First-principles data

compound; space group; case; functional; remark; average interlayer spacing [angstrom]
ordered Sb2Se1.5Te1.5; Pm, no. 6; -; PBE+D3(BJ); -; 12.21
WTeSe; C2/m; -; PBE+D3(BJ); -; 6.726
VSnSe4; P2/m, no. 10; -; PBE+D3(BJ); -; 5.670
ordered BiSbS1.5Te1.5; C2/m, no. 12; -; PBE+D3(BJ); -; 9.786
ordered Sb2Se0.5S0.5Te2; Pm, no. 6; -; PBE+D3(BJ); -; 9.823
ordered HfS0.5Se1.5; C2/m, no. 12; -; PBE+D3(BJ); -; 6.045
MoSTe; Cm, no. 8; -; PBE+D3(BJ); -; 6.612
NiClBr; R3m, no. 160; ultrathin sheet, layer count 2; PBE+D3(BJ); doubtful; 5.878